KZrF5 (Immm), (001) surface, 4.6 Å film by r2SCAN => calculated bandgap 6.43 eV
Ti₂PSe₂ (R-3m), sheet, 2 layers by HSE06+D3(BJ) => calculated bandgap 0.00 eV